First-principles data

Task: estimate the DFT-LDA result for Ni2GeSi [Cm, monoclinic].
Answer: average volume per atom 12.1 Å^3/atom

Task: estimate the GGA-PBEsol result for ScGaN2 [Pna21].
Answer: average volume per atom 12.7 Å^3/atom

Task: estimate the MACE-MPA-0 (machine-learned potential) result for Mn2SeTe [P4/mmm] (remark: not the ground state).
Answer: average volume per atom 22.1 Å^3/atom

Q: What does MACE-MPA-0 (machine-learned potential) give for NbSe2F [Amm2, orthorhombic] (at 2 GPa)?
A: The average volume per atom is 26.4 Å^3/atom.